DFT results

MACE-MPA-0 (machine-learned potential) run on Ca₂AlNbO₆ (Fm3̄m, No. 225) finished: bulk modulus = 172 GPa